We ran r2SCAN on Sr<sub>2</sub>GeO<sub>3</sub> [P3] and found that its cell volume per atom is 16.6 Å3/atom.
When MgZrN<sub>2</sub> [I4<sub>1</sub>/amd] is calculated with r2SCAN, the cell volume per atom is 11.4 Å3/atom.
When Be<sub>4</sub>Si<sub>3</sub>CN<sub>8</sub> [P1] is calculated with r2SCAN, the cell volume per atom is 7.8 Å3/atom.
We ran r2SCAN on Ga2WN4 [I-42d] and found that its cell volume per atom is 12.5 Å3/atom.
We ran r2SCAN+rVV10 on Mg<sub>3</sub>Sb<sub>4</sub>S<sub>9</sub> [C2/m] and found that its cell volume per atom is 21.9 Å3/atom.
We ran r2SCAN+rVV10 on AuGa<sub>3</sub>O<sub>6</sub> [P2/m] and found that its cell volume per atom is 11.9 Å3/atom.
We ran r2SCAN on Hf<sub>5</sub>Ti<sub>2</sub>B<sub>2</sub> [P2<sub>1</sub>/m] and found that its cell volume per atom is 17.1 Å3/atom.
We ran r2SCAN on Ba<sub>2</sub>FeN<sub>2</sub> [C2/m] and found that its cell volume per atom is 21.2 Å3/atom.
When GaGeAs<sub>2</sub> [Cm] is calculated with r2SCAN, the cell volume per atom is 25.6 Å3/atom.
When RuPd<sub>3</sub>P<sub>5</sub> [Pc] is calculated with r2SCAN+rVV10, the cell volume per atom is 15.6 Å3/atom.
When Sc7Si3 [P4/mmm] is calculated with r2SCAN, the cell volume per atom is 22.2 Å3/atom.
When Ti<sub>4</sub>Si [R-3m] is calculated with r2SCAN, the cell volume per atom is 16.2 Å3/atom.
We ran r2SCAN on Cu<sub>3</sub>SiO<sub>3</sub> [P222<sub>1</sub>] and found that its cell volume per atom is 13.6 Å3/atom.
We ran r2SCAN on CaGe2Bi2 [P21/m] and found that its cell volume per atom is 30.1 Å3/atom.
When Ca<sub>6</sub>HgO<sub>8</sub> [Fm-3m] is calculated with r2SCAN, the cell volume per atom is 14.5 Å3/atom.
When Cr<sub>3</sub>IrS<sub>6</sub> [R-3] is calculated with r2SCAN, the cell volume per atom is 17.1 Å3/atom.
When CBi [P-3m1] (no spin) is calculated with r2SCAN+rVV10, the cell volume per atom is 23.4 Å3/atom.
We ran r2SCAN+U on La3ScO6 [P21/m] (no spin) and found that its cell volume per atom is 15.0 Å3/atom.
When YCu<sub>3</sub>Ge<sub>2</sub> [Cmcm] is calculated with r2SCAN, the cell volume per atom is 15.9 Å3/atom.
We ran r2SCAN+rVV10 on Li<sub>2</sub>C<sub>2</sub>O<sub>4</sub>·8H<sub>2</sub>O [P-1] and found that its cell volume per atom is 7.2 Å3/atom.
When In<sub>2</sub>Ta<sub>2</sub>O<sub>5</sub> [Imm2] is calculated with r2SCAN, the cell volume per atom is 17.0 Å3/atom.
We ran vdW-DF-cx on TlSbSeS [P2<sub>1</sub>/m] and found that its cell volume per atom is 26.8 Å3/atom.
When SnGe<sub>2</sub>Sb [P-3m1] is calculated with r2SCAN+rVV10, the cell volume per atom is 25.7 Å3/atom.
When Mg<sub>5</sub>Fe<sub>3</sub>H<sub>20</sub> [I-4m2] is calculated with r2SCAN, the cell volume per atom is 7.0 Å3/atom.